Simulation summary

B2CMg2 in C2/m, No. 12
functional: DFT-HSE06
remark: doubtful
density of states within about 0.4 eV of the Fermi level: 0.127 states/eV per atom
shear modulus (Hill average): 24.69 GPa
Young's modulus (Hill average): 66.90 GPa
highest zone-centre vibration of the computed cell: 1551 cm⁻¹
Poisson's ratio (Hill average): 0.355
longitudinal speed of sound in a polycrystal: 7.292 km/s

ordered Sn0.375Ge0.625 in I-42m, No. 121
functional: DFT-PBEsol
density of states within about 0.4 eV of the Fermi level: 0.453 states/eV per atom
highest zone-centre vibration of the computed cell: 185.1 cm⁻¹

Ti-Ru-Al compound TiRu2Al in R-3m, No. 166, with the lattice vectors of MnRu2Al
functional: DFT (LDA)
density of states within about 0.4 eV of the Fermi level: 0.780 states/eV per atom

RhAl in P4/mmm
functional: SOGGA
density of states within about 0.4 eV of the Fermi level: 0.344 states/eV per atom
highest zone-centre vibration of the computed cell: 348.8 cm⁻¹

ordered Hf0.75Zr0.25H2 in I4/mmm, No. 139
functional: DFT-PBEsol
density of states within about 0.4 eV of the Fermi level: 0.193 states/eV per atom
highest zone-centre vibration of the computed cell: 1379 cm⁻¹
energy of mixing from ZrH2 and HfH2 in the I4/mmm structure: -1.457 meV/atom

fluorite-type lutetium dihydride
functional: DFT-r2SCAN
density of states within about 0.4 eV of the Fermi level: 0.181 states/eV per atom
Drude plasma energy (mean over directions): 5.266 eV
resistivity times mean free path, ρλ (mean over directions): 13.92 10⁻¹⁶ Ω m²

IrRu3 in P63/mmc
functional: revTPSS
density of states within about 0.4 eV of the Fermi level: 0.851 states/eV per atom

tungsten molybdenum oxide (WMo2O8) in P-3m1, No. 164, biaxially strained by -1.5% in the (0001) plane
functional: DFT-r2SCAN
density of states within about 0.4 eV of the Fermi level: 0.257 states/eV per atom

Sc-Ti compound Sc7Ti in P-6m2, No. 187
functional: r2SCAN-L
density of states within about 0.4 eV of the Fermi level: 1.706 states/eV per atom

Ta-Mo compound Ta5Mo in Cmmm, No. 65
functional: DFT-HSE06
density of states within about 0.4 eV of the Fermi level: 0.939 states/eV per atom
highest zone-centre vibration of the computed cell: 192.0 cm⁻¹

Ru-Ni-Al compound Ru2NiAl3 in P4/mmm, No. 123
functional: vdW-DF
density of states within about 0.4 eV of the Fermi level: 0.570 states/eV per atom

PbO2 in Pnma
functional: OFR2
density of states within about 0.4 eV of the Fermi level: 0.584 states/eV per atom

Zr3N in P6322
functional: r2SCAN+SOC
density of states within about 0.4 eV of the Fermi level: 0.634 states/eV per atom

Ir2CuMg in Cmm2
functional: DFT (LDA)
density of states within about 0.4 eV of the Fermi level: 0.753 states/eV per atom

Ag4InSn3Sb4 in Pm
functional: AM05
density of states within about 0.4 eV of the Fermi level: 0.414 states/eV per atom

SrZnF5 in C2/c
functional: DFT-PBEsol
density of states within about 0.4 eV of the Fermi level: 0.774 states/eV per atom
shear modulus (Hill average): 19.76 GPa
Young's modulus (Hill average): 53.57 GPa
Poisson's ratio (Hill average): 0.355
longitudinal speed of sound in a polycrystal: 4.855 km/s
transverse speed of sound in a polycrystal: 2.299 km/s

Mg-Cd-Zn-Sn compound Mg5CdZn4Sn2 in I4/mmm, No. 139
functional: DFT-r2SCAN
density of states within about 0.4 eV of the Fermi level: 0.321 states/eV per atom

Pd-Pt-Ag compound PdPtAg2 in F222, No. 22
functional: DFT-PBEsol
density of states within about 0.4 eV of the Fermi level: 0.793 states/eV per atom
highest zone-centre vibration of the computed cell: 206.7 cm⁻¹
energy of mixing from PdAg and PtAg in the I41/amd structure: 0.722 meV/atom

palladium indium antimonide (Pd9InSb2) in P-3m1, No. 164, with the lattice vectors of Ni9InSb2
functional: DFT-r2SCAN
density of states within about 0.4 eV of the Fermi level: 0.221 states/eV per atom

Sb2SeY3 in C2/m, No. 12
functional: HSE12s
density of states within about 0.4 eV of the Fermi level: 0.275 states/eV per atom

AlB2-type zirconium boride
functional: LAK
density of states within about 0.4 eV of the Fermi level: 0.106 states/eV per atom

barium strontium iridium germanide (BaSrIr2Ge6) in Amm2, No. 38
functional: DFT-r2SCAN
density of states within about 0.4 eV of the Fermi level: 0.372 states/eV per atom
highest zone-centre vibration of the computed cell: 237.6 cm⁻¹
energy of mixing from BaIrGe3 and SrIrGe3 in the I4mm structure: 2.218 meV/atom

Cd-In-Bi compound Cd2InBi in P4/mmm, No. 123
functional: DFT (LDA)
density of states within about 0.4 eV of the Fermi level: 0.437 states/eV per atom
highest zone-centre vibration of the computed cell: 123.2 cm⁻¹

Ti-Zn-Sn compound Ti2ZnSn in C2/m, No. 12
functional: rev-vdW-DF2
density of states within about 0.4 eV of the Fermi level: 0.797 states/eV per atom

vanadium titanium tantalum carbide (VTiTaC3) in C2, No. 5
functional: r2SCAN+rVV10
density of states within about 0.4 eV of the Fermi level: 0.382 states/eV per atom

indium titanium aluminum antimonide (In3TiAl2Sb6) in Pmm2, No. 25
functional: N12
density of states within about 0.4 eV of the Fermi level: 0.334 states/eV per atom
spin polarisation near the Fermi level: 55.06 %
largest spin moment on one atom: 0.720 μB

scandium cobalt iridium boride (ScCoIr2B2) in Cccm, No. 66
functional: DFT-HSE06
remark: doubtful: the differences between the cells may be largely numerical noise or rounding
density of states within about 0.4 eV of the Fermi level: 0.243 states/eV per atom

Co4NbTa4W2Zr in Amm2, No. 38, biaxially strained by -0.75% in the (001) plane
functional: DFT-r2SCAN
density of states within about 0.4 eV of the Fermi level: 0.881 states/eV per atom
energy relative to the unstrained cell: 1.529 meV/atom
mean in-plane stress, positive in tension: -2.206 GPa

AsMo3P2 in R32, No. 155
functional: TM
density of states within about 0.4 eV of the Fermi level: 0.422 states/eV per atom
energy of mixing from MoP and MoAs in the P-6m2 structure: 18.72 meV/atom

C4Ge2PbSn5 in P1, No. 1
functional: BEEF-vdW
density of states within about 0.4 eV of the Fermi level: 0.122 states/eV per atom
energy of mixing from Pb3C2Ge and Sn3C2Ge in the Imm2 structure: 4.417 meV/atom

titanium niobium molybdenum carbide (Ti6NbMoC4) in R3m, No. 160
functional: DFT-PBEsol
density of states within about 0.4 eV of the Fermi level: 0.727 states/eV per atom
shear modulus (Hill average): 42.17 GPa
Young's modulus (Hill average): 116.8 GPa
elastic constant C11: 286.0 GPa
elastic constant C12: 135.1 GPa
elastic constant C13: 89.67 GPa

Sn2TaSe4Te2 in C2/m
functional: WC
density of states within about 0.4 eV of the Fermi level: 0.416 states/eV per atom